LDA gives Al1 B1 P2 (#115) (remark: doubtful: the cell and its end members may not have kept one structure) an energy of mixing from AlP and BP in the F-43m structure of 263.3 meV/atom.
LDA gives Al1 As3 Ga1 In3 N2 (#8) an energy of formation of -0.3 eV per atom.
HSE06@PBE predicts that BPC2 (P2221) has a calculated band gap of 1.6 eV.
revPBE+D3(BJ) gives the neutral point defect V_F (next to 9 F and 3 Lu) in F3 Lu1 (#165) (24-atom cell, F-rich) (remark: doubtful: it includes the strain energy of another functional's geometry) a defect formation energy of 6.3 eV.
SCAN gives Fe1 Pt1 Si2(001) (#4) (9.4 Å film) (remark: doubtful: it includes the strain energy of another functional's geometry) a surface energy of 1.7 J/m².
r2SCAN predicts that the neutral point defect V_Na in Suzuki-type Na6MnCl8 (30-atom cell) has a net spin moment of the cell of 9 μB and a largest spin moment on one atom of 4.008 μB.
optB88-vdW predicts that a neutral Sc vacancy in rock-salt ScN (Fm-3m) (32-atom cell) has a net spin moment of the cell of 0.997 μB and a largest spin moment on one atom of 0.102 μB.
HSE06@PBE predicts that LiNbO3-type MgSiO3 has a calculated smallest direct gap of 7.071 eV. In experiments on MgSiO3 (enstatite, Pbca), the band gap is 8.8 eV (300 K, normal-incidence specular reflectance).
PBE+D3(BJ) gives Se4 Sn1 Zr1 (#12) a lattice constant a of 13.59 Å, a lattice constant b of 3.770 Å, a lattice constant c of 6.696 Å, a density of 5.773 g/cm³, a mean distance to the nearest neighbour of 2.701 Å and a β of the conventional cell of 118.1 °.
r2SCAN gives Ga1 O6 Sc3 (#146) (remark: doubtful: it includes the strain energy of another functional's geometry) an energy of formation of -3.3 eV per atom.
PBEsol gives C1 N2 Ta3(010) (#38) (18.3 Å film) a mean distance to the nearest neighbour of 2.064 Å, a distance between the film's outermost nuclei of 17.34 Å and a shortest distance between two atoms of 1.976 Å.
PBEsol predicts that Al1 Ga1 In2 P4(11-20) (#156) (6.1 Å film) has an electron affinity of 4.4 eV.
PBEsol gives a neutral Nb-on-Ta antisite (site 3 of 3) in Ta3NbO10 (Pm) (28-atom cell) a mean outward shift of the defect site's first shell of neighbours of 0.001 Å and a largest shift of a host atom of 0.027 Å.
PBEsol predicts that Ni1 O2 Sr1(001) (#63) (7.4 Å film) has an ionization potential of 3.4 eV.
revPBE+D3(BJ) predicts that the point defect Hg_Ga (site 2 of 3) in Ga3 In1 Sb4 (#160) (1 in 12) (remark: doubtful: it includes the strain energy of another functional's geometry) has a substitution energy of 0.9 eV.
LDA predicts that the neutral point defect H_i in Ge2 Ta1 (#153) (27-atom cell, Ge-rich) (remark: doubtful: it includes the strain energy of another functional's geometry) has a defect formation energy of 0.6 eV.
PBEsol predicts that the (11-20) surface of HfTaC2 (R-3m) (9.6 Å film) has a density of states within about 0.2 eV of the Fermi level of 0.366 states/eV per atom.
r2SCAN predicts that Cd1 Hg1 S1 Te1(11-20) (#160) (4.4 Å film) has a calculated band gap of 1.9 eV.
PBE+D3(BJ) predicts that an isolated sheet of Bi1 Sb7 Te12 (#160) (1 layer) has a cleavage energy of 0.5 J/m².
HSE06@PBE gives an isolated sheet of Ga2 S1 Se1 (#156) (2 layers) a calculated band gap of 2.5 eV.
SevenNet-0 (machine-learned potential) predicts that the neutral point defect V_Ag in rock-salt AgCl (#225) (32-atom cell, Cl-rich) has a defect formation energy of -1.2 eV.
PET-MAD-S 1.6 (machine-learned potential) predicts that the point defect In_Sc (site 1 of 3) in N6 Sc5 Y1 (#10) (1 in 10) has a substitution energy of 4.6 eV.
PBE gives the point defect In_Zn in K1 P1 Zn1 (#194) (under -1% of biaxial strain in the (0001) plane, 1 in 8) (remark: doubtful: the moment doesn't fit the electron count, so bands are partly filled on this k-mesh) a calculated widest gap near the Fermi level of 0.576 eV and a calculated gap between filled and empty levels of 0.000 eV.
PBEsol gives the (11-20) surface of MgY2C2 (P-6m2) (3.7 Å film) a work function of 3.1 eV.